First-principles data

crystal	symmetry	functional	remark	result
SrCaNI	P-3m1	DFT-r2SCAN	-	bulk modulus 50 GPa
Ir2PbGa2	P63/mmc	DFT-HSE06	without LO-TO splitting	highest zone-center phonon frequency 215 cm-1